Computed values

Compound; Space group; System; Functional; Result
NiO2; -; two-dimensional structure, biaxial strain ε_∥ = -1.5%; PET-MAD-S 1.6 (machine-learned potential); "energy relative to the unstrained cell 6.619 meV/atom; mean in-plane stress, positive in tension -3.301 N/m"
GaTe; -; two-dimensional structure, biaxial strain ε_∥ = +2.4%; HSE06@PBE; calculated band gap 1.99 eV
TaNbMo2P4; No. 25; -; LAK; density of states within about 0.2 eV of the Fermi level 0.343 states/eV per atom
SrO2; No. 63; -; LDA; calculated band gap 2.39 eV